Calculated properties

Crystal  Space group  Case  Theory  Remark  Substitution energy E_sub [eV]
zirconia (ZrO2)  Ccce, no. 68  Y_Zr defect, biaxial ε∥ = +2% on (110), doping level 1/8  PET-OMat-S (machine-learned potential)  doubtful  2.1
MgAg  P4/mmm, no. 123  Pt_Ag defect, biaxial ε∥ = +1.5% on (001), doping level 1/16  PBE  -  -1.3
InAl3PAs3  Cm, no. 8  Cd_In defect, 1-in-4 replacement  LDA  doubtful: it includes the strain energy of another functional's geometry  1.0
MoSSe  P-6m2, no. 187  As_Se defect, 1-in-8 replacement  LDA  doubtful: it includes the strain energy of another functional's geometry  1.6